Simulation summary

C₆H₁₇AsN₂O₅ in P1̄ by r2SCAN+rVV10 => electron density of states mass 0.87 m_e, effective density of conduction states at 300 K 2e+19 per cm³, distance to the next conduction band 0.78 eV, hole mass 18 m_e, hole density of states mass 14 m_e, effective density of valence states at 300 K 1.3e+21 per cm³
C₂₂H₁₈F₄I₂N₂S₂ in P1̄ by r2SCAN+rVV10 => electron density of states mass 5.0 m_e, effective density of conduction states at 300 K 2.8e+20 per cm³, distance to the next conduction band 0.26 eV, hole mass 3.7 m_e, hole density of states mass 6.0 m_e, effective density of valence states at 300 K 3.7e+20 per cm³
ZnLa₂RaO₅ in I4/mcm by r²SCAN => electron density of states mass 1.2 m_e, effective density of conduction states at 300 K 3.1e+19 per cm³, distance to the next conduction band 0.96 eV, hole mass 1.5 m_e, hole density of states mass 2.4 m_e, effective density of valence states at 300 K 9.3e+19 per cm³
Yb₂BaSi₃O₁₀ in P2₁/m by r²SCAN => electron density of states mass 28 m_e, effective density of conduction states at 300 K 3.7e+21 per cm³, distance to the next conduction band of its spin 0.02 eV, hole mass 23 m_e, hole density of states mass 14 m_e, effective density of valence states at 300 K 1.3e+21 per cm³
KCr(SeO4)2 in C2/m by r²SCAN => electron density of states mass 3.4 m_e, effective density of conduction states at 300 K 1.6e+20 per cm³, distance to the next conduction band of its spin 0.08 eV, hole mass 7.8 m_e, hole density of states mass 8.8 m_e, effective density of valence states at 300 K 6.5e+20 per cm³
Ce2NiSiI2 in P3m1 by r2SCAN+rVV10 => electron density of states mass 12 m_e, effective density of conduction states at 300 K 1.1e+21 per cm³, distance to the next conduction band of its spin 0.18 eV, distance to the conduction bottom of the other spin 0.25 eV, hole mass 1.3 m_e, hole density of states mass 2.0 m_e
Cs₃HSe₂O₈ in C2/c by r²SCAN => electron density of states mass 0.57 m_e, effective density of conduction states at 300 K 1.1e+19 per cm³, distance to the next conduction band 0.79 eV, hole mass 27 m_e, hole density of states mass 21 m_e, effective density of valence states at 300 K 2.4e+21 per cm³
AlN₂H₆Br₃ in C2/m by r2SCAN+rVV10 => electron density of states mass 0.40 m_e, effective density of conduction states at 300 K 6.2e+18 per cm³, distance to the next conduction band 1.10 eV, hole mass 2.5 m_e, hole density of states mass 5.2 m_e, effective density of valence states at 300 K 3e+20 per cm³
IrNa₂K₂O₄ in P2₁/c by r²SCAN => electron density of states mass 21 m_e, effective density of conduction states at 300 K 2.3e+21 per cm³, distance to the next conduction band of its spin 0.00 eV, hole density of states mass 24 m_e, effective density of valence states at 300 K 3e+21 per cm³, distance to the next valence band of its spin 0.00 eV
Fr2LiF3 in C2/m by r²SCAN => electron density of states mass 0.38 m_e, effective density of conduction states at 300 K 5.9e+18 per cm³, distance to the next conduction band 1.56 eV, hole mass 3.7 m_e, hole density of states mass 7.6 m_e, effective density of valence states at 300 K 5.3e+20 per cm³
Rh₂BaGe₄S₆ in Pbca by r²SCAN => electron density of states mass 1.7 m_e, effective density of conduction states at 300 K 5.5e+19 per cm³, distance to the next conduction band 0.00 eV, hole mass 0.68 m_e, hole density of states mass 2.8 m_e, effective density of valence states at 300 K 1.2e+20 per cm³
V₂PaK₂O₇ in C2/m by r2SCAN+U => electron density of states mass 3.5 m_e, effective density of conduction states at 300 K 1.7e+20 per cm³, distance to the next conduction band of its spin 0.50 eV, distance to the conduction bottom of the other spin 0.76 eV, hole mass 2.3 m_e, hole density of states mass 2.3 m_e
C₇H₁₁LaN₁₀O₆ in I2₁2₁2₁ by r2SCAN+rVV10 => electron density of states mass 10 m_e, effective density of conduction states at 300 K 8e+20 per cm³, distance to the next conduction band 0.02 eV, hole mass 8.6 m_e, hole density of states mass 6.4 m_e, effective density of valence states at 300 K 4.1e+20 per cm³
RhGaMgO₄ in P4₁22 by r²SCAN => electron density of states mass 1.2 m_e, effective density of conduction states at 300 K 3.4e+19 per cm³, distance to the next conduction band 0.00 eV, hole mass 2.4 m_e, hole density of states mass 2.3 m_e, effective density of valence states at 300 K 8.8e+19 per cm³
ZnB2S4O16 in P21/c by r²SCAN => electron density of states mass 0.75 m_e, effective density of conduction states at 300 K 1.6e+19 per cm³, distance to the next conduction band 0.92 eV, hole mass 11 m_e, hole density of states mass 10 m_e, effective density of valence states at 300 K 8.3e+20 per cm³
Mg₂CuO₃ in C2/m by r²SCAN => electron density of states mass 5.4 m_e, effective density of conduction states at 300 K 3.1e+20 per cm³, distance to the next conduction band of its spin 0.01 eV, hole mass 4.3 m_e, hole density of states mass 7.5 m_e, effective density of valence states at 300 K 5.1e+20 per cm³